[DFT-r2SCAN] Al2SeS, two-dimensional structure: electron affinity (EA) = 3.84 eV